crystal, symmetry, system, functional, remark, result
LaPdPb, P-62m, r2SCAN structure, r²SCAN + SOC, -, "ballistic-limit conductance per cross-sectional area, current crossing the (0001) plane 0.242 ×10¹⁵ S/m²; ballistic-limit conductance per cross-sectional area, current crossing the (10-10) plane 0.134 ×10¹⁵ S/m²; ballistic-limit conductance per cross-sectional area, current crossing the (11-20) plane 0.135 ×10¹⁵ S/m²; ballistic-limit conductance per cross-sectional area, current crossing the (10-11) plane 0.229 ×10¹⁵ S/m²"
gas-phase dissociation GaMe2(SMe)⁺ → GaMe2 + SMe⁺, -, -, ωB97M-V//ωB97X-D3(BJ), not checked against measurements, dissociation energy D_0 4.40 eV
clean (100) surface of TiN, -, "1,3-diisopropylimidazol-2-ylidene adsorbed, 1.16 nm² periodic slab, gas held at 10 Pa", transition-state theory on rev-vdW-DF2//r²SCAN+rVV10, not checked against measurements; crowded by its periodic images, "log10 θeq of the intact molecule at 250 °C, neglecting reactions -0.1"
the reaction SiH4* + Cl* → SiH3* + HCl* on Si-terminated tetragonal WSi2(112), -, -, harmonic transition-state theory on RPBE//rev-vdW-DF2, -, "lg(kf/s⁻¹) at 200 °C, site-normalised, unit coverages -5.6; lg(kf/s⁻¹) at 300 °C, site-normalised, unit coverages -2.6; lg(kf/s⁻¹) at 400 °C, site-normalised, unit coverages -0.5; common logarithm of the rate constant of the back reaction in s⁻¹ per site, at 300 °C and unit coverages 3.0"
isolated system of one neutral neon atom and one neutral platinum atom, -, "lowest-lying state found, measured from the free-atom dissociation limit", scalar-relativistic MP2, not checked against measurements, potential energy of interaction with the atoms 0.3 Å apart 4774.9 eV; potential energy of interaction with the atoms 0.35 Å apart 3194.2 eV; potential energy of interaction with the atoms 0.4 Å apart 2225.6 eV; potential energy of interaction with the atoms 0.45 Å apart 1594.5 eV; potential energy of interaction with the atoms 0.5 Å apart 1159.5 eV; potential energy of interaction with the atoms 0.6 Å apart 634.1 eV
wurtzite AlN, P63mc, "vacancy of N, charge +2, spin 1/2, about C3v symmetry, nucleus: Al with 4 N at 1.86 to 1.93 Å, 5.1 Å from the atom with the most spin, mean of 3 alike", HSE06 hybrid DFT, -, quadrupole coupling constant CQ(²⁷Al) 6.63 MHz; η 0.70; Voronoi atomic spin population ρ 0.002 electrons; spin-up minus spin-down p occupation in the atom's PAW sphere 0.001 electrons
a-InGaZnO4 (cooling rate 270 K/ps), -, "H atom (of a hydroxyl; nearest O at 0.987 and 1.83 Å; its O has Zn at 1.97 Å (which has 4 O), In at 2.29 Å (6 O), In at 2.50 Å (6 O)) at interstitial H (charge -1; as a hydroxyl; nearest metals Zn at 2.2 Å, Zn at 2.3 Å, In at 2.5 Å, In at 2.6 Å and In at 2.7 Å)", LAK on r²SCAN geometries, "such values missed their lab check, which had only other elements; a learned potential made the glass; metals trap two of the electrons, and in HSE06 such forms are almost never as stable as charge +1; includes a lasting rearrangement of the glass", ²H NMR quadrupolar coupling parameter C_Q 0.223 MHz; quadrupole asymmetry parameter η 0.04
an intermediate of the gas-phase ligand exchange TaCl5 + AlH3 → TaHCl4 + AlH2Cl, -, "singlet, with both the old and the new bonds", r²SCAN-D4//ωB97X-D3(BJ), not checked against measurements, enthalpy relative to the separated reactants at 298 K -128.0 kJ mol⁻¹
α-cristobalite SiO2(101) with 4.9 single silanols per nm², -, "reaction O-SiHCl2* + NH3 → O-SiHCl(NH2)* + HCl (co-reactant's ligand exchange; following O-H* + SiHCl3 → O-SiHCl2* + HCl; the grafted Si is bonded to one O of the surface), 1.63 nm² cell", ωB97M-V//r²SCAN+rVV10, r2SCAN+rVV10 missed its lab check on barriers, "activation barrier from the adsorbed state 0.50 eV; ETS relative to separated reactants -0.17 eV; reverse barrier (from the adsorbed state) 0.29 eV; Ea,overall incl. desorption (largest energy increase from any state to a later one) 0.86 eV"
alpha-aluminium oxide, -, "point defect P(O), charge 0, spin 1/2, about C2 symmetry, nucleus: Al with 5 O at 1.78 to 2.12 Å and 1 P at 2.12 Å, 2.12 Å from the atom with the most spin, mean of 2 alike", HSE06 hybrid DFT, -, quadrupole coupling constant CQ(²⁷Al) -17.9 MHz; η 0.28; Voronoi atomic spin population ρ 0.004 electrons; PAW-sphere s spin population of the atom -0.002 electrons; spin-up minus spin-down p occupation in the atom's PAW sphere -0.003 electrons; d-projected spin magnetization within the atom's PAW sphere 0.001 electrons
"AlN, layered hexagonal, buckling suppressed by constraint, In dopant on 33.3% of cation sites", -, "Al32In16N48 SQS supercell, one configuration, coherent with wurtzite (0001) at +1% biaxial strain", r2SCAN meta-GGA, not checked against measurements, cell parameter a 3.280 Å; unit-cell parameter c 4.865 Å
β-Ga2O3, C2/m, "vacancy of Ga, on the Ga site with 4 O neighbours at a mean 1.84 Å, net spin 2 μB at charge -1 and 1 μB at charge -2, in a metastable form at charge -2", HSE06 hybrid DFT, "one charge is never the lowest (negative U); the carrier changes its orbital on the way; the host also self-traps holes; such barriers missed their lab check, and real ones can be far lower", "Eb (Marcus), hole capture, q = -2 0.19 eV"
In-P bond breaking by H2SO4(aq) in InP modeled as an In(OH)2(H2O)-PH2 cluster, -, "3 additional explicit water molecules, 1 M pre-associated etchant, alternative to the lowest pathway found, incoming group binds to the metal first", LC-ωPBE-D3(BJ)/SMD//B3LYP-D4, "this method missed its lab check; the metal has fewer neighbors than in many solids, so may react far more easily than its film; the metal may hold too few waters; ωB97M-V's barriers on metals are below measured ones", "free energy of activation ΔG_act (25 °C, max. rise from reactants or any prior minimum) 74.3 kJ mol⁻¹"
the reaction SiCl3I* → SiCl3* + I* on Si-terminated MnP-type RhSi(011) (axes b < a < c), -, -, optB88-vdW//rev-vdW-DF2, "the same calculation in rev-vdW-DF2 missed its lab check; only an estimate, as no saddle converged", "activation energy from the adsorbed reactant 0.22 eV; Ea,app (from the gas-phase reactant) -0.54 eV"
appearance of F⁺ from gaseous AsHF under electron impact (co-products: AsH + 2 e⁻), -, -, r²SCAN-D4//ωB97X-D3(BJ), not checked against measurements, "Eth (thermochemical, 0 K) 21.76 eV"
Cu impurity in the Σ5 (001) twist GB of fcc Ir, -, Γ = 1/0.74 atoms/nm², r2SCAN meta-GGA, only its sign was checked against measurements, "effect of solute on work of separation, per solute atom, Rice-Wang (positive = cohesion-enhancing, negative = embrittling), without solute rearrangement to other surface sites -0.41 eV; Δ(2γ_int), solute left at its as-cleaved site -0.09 J m-2"
wurtzite-type AlN with beryllium substituted on 16.7% and hafnium on 16.7% of the cation sites, -, "relaxed lattice parameters and positions (zero stress), one Al32Be8Hf8N48 SQS, no configurational averaging", r2SCAN meta-GGA, -, static k value perpendicular to the c-axis at fixed strain 10.27; static relative permittivity εr along c at constant strain 14.54
A-lanthanum(III) oxide, -, "(V(O)–V(O)) defect complex, charge -3, spin 3/2, on the O site with 4 La at a mean 2.39 Å and the O site with 4 La at a mean 2.39 Å, about C2h symmetry, nucleus: La with 5 O at 2.40 to 2.90 Å, with the most spin, mean of 2 alike", PBEsol on HSE06 geometries, the ground state is unsure, Voronoi atomic spin population ρ 0.486 electrons
tetragonal (P42/nmc) Hf0.5Zr0.5O2 with Sr on 6.25% of the cation sites and compensating vacancies on 3.12% of the O sites, -, "clamped to the polar phase's (111) plane at 0% biaxial strain, in its own lowest orientation, one quasi-random Hf15Zr15Sr2O62 cell", r²SCAN+rVV10, "the tetragonal cell is distorted, and is tetragonal only on average", density 7.973 g cm⁻³; effective polar vibrational mode frequency 243 cm⁻¹
the reaction HCOOH* + Cl* → HCOO* + HCl* on Cu(111), -, -, r²SCAN+rVV10//rev-vdW-DF2, not checked against measurements, reaction energy with each species adsorbed separately 0.89 eV
isolated system of one neutral chromium atom and one neutral molybdenum atom, -, "lowest-lying state found, measured from the free-atom dissociation limit", scalar-relativistic LDA, not checked against measurements, potential energy of interaction with the atoms 1.2 Å apart 25.64 eV; potential energy of interaction with the atoms 1.3 Å apart 11.29 eV; potential energy of interaction with the atoms 1.4 Å apart 3.018 eV; potential energy of interaction with the atoms 1.5 Å apart -1.449 eV; potential energy of interaction with the atoms 1.6 Å apart -3.586 eV; potential energy of interaction with the atoms 1.8 Å apart -4.337 eV
perovskite-phase SrSnO3, -, "(110) epitaxial film at a biaxial misfit strain of 0%, P-1 phase, pseudocubic axes chosen so that a ≤ b", GGA-PBEsol, the same calculation in r2SCAN+rVV10 missed its lab check; functionals give different space groups; r2SCAN+rVV10 missed a lab check of how strain shifts anatase's soft mode, a-axis soft-mode frequency 119 cm⁻¹; frequency of the soft mode polarized along b 151 cm⁻¹; frequency of the soft mode polarized along c 151 cm⁻¹; fractional soft-mode contribution to ε_ion along a 0.13; b-axis soft-mode contribution normalized to the b-axis ionic dielectric constant 0.11; fraction of the c-axis ionic permittivity due to the soft mode 0.13
intermediate in the aqueous cleavage of the Sn-O bond of Sn(CH3)(OH)2-OSn(OH)2CH3 (a cluster model of a tin-oxo resist) by HBr, -, "3 further explicit waters, etchant at 1 mol/L, its parts already together, a path on which the metal first binds the new group; at this point: with the bond whole and a new group other than water on the metal", B3LYP-D4/C-PCM, -, internuclear distance of the scissile Sn–O bond to the leaving group 2.172 Å; length of the new Sn-Br bond 2.705 Å; angle of the new bond relative to the bond to the leaving group 167 degrees
silicon, Fd-3m, "Pt on Si's site at the 90° Shockley partial, Burgers vector 1/6⟨112⟩, line along ⟨110⟩, glide plane (111), core structure: glide set, with the double-period reconstruction, one defect per 15.4 Å of line", r2SCAN meta-GGA, not checked against measurements, ε(+1/0) − E_VBM in the bulk 0.25 eV; ε(0/-1) − E_VBM in the bulk 0.66 eV